DFT results

[r²SCAN] InRuO4 (P21/c): volume that the moments add = 1.00 %, magnetic deformation = 0.62 %